tetragonal Rb2MoOCl5 (I4mm, #107) was studied in HSE06, where its calculated smallest direct band-gap energy Eg,dir equals 3.02 eV. Within r2SCAN+rVV10, NbP2NCl12 (C2/c) is found to have a calculated smallest direct band-gap energy Eg,dir of 2.77 eV. C9H21O4P (P63) was studied in r2SCAN+rVV10, where its calculated smallest direct band-gap energy Eg,dir equals 6.14 eV. triclinic C16H12N2S3 (P-1, #2) was studied in HSE06, where its calculated smallest direct band-gap energy Eg,dir equals 4.20 eV and its calculated fundamental gap including spin–orbit effects equals 4.19 eV. orthorhombic Cu2SiTe3 (Fdd2, #43) was studied in HSE06, where its calculated smallest direct band-gap energy Eg,dir equals 0.84 eV, its calculated fundamental gap including spin–orbit effects equals 0.64 eV and its calculated Eg^dir (with SOC) equals 0.67 eV. tetragonal BaCu2O4 (I4_1/a, #88) was studied in GW (G0W0@r2SCAN), where its calculated smallest direct band-gap energy Eg,dir equals 1.90 eV, its quasiparticle renormalization factor Z at the VBM equals 0.64, its Z_CBM equals 0.65, its calculated fundamental gap including spin–orbit effects equals 1.87 eV and its calculated Eg^dir (with SOC) equals 1.90 eV. Within r2SCAN+U, trigonal BiNiPuO6 (P-31c, #163) is found to have a calculated smallest direct band-gap energy Eg,dir of 1.28 eV and a calculated fundamental gap including spin–orbit effects of 0.82 eV. NaAgPbF6 (P42nm) was studied in HSE06, where its calculated smallest direct band-gap energy Eg,dir equals 2.21 eV, its calculated fundamental gap including spin–orbit effects equals 2.00 eV and its calculated Eg^dir (with SOC) equals 2.16 eV.